Simulation summary

[HSE06] Ta₇Ir (#229) (remark: without LO-TO splitting): maximum zone-center phonon frequency (no LO-TO splitting) = 192 1/cm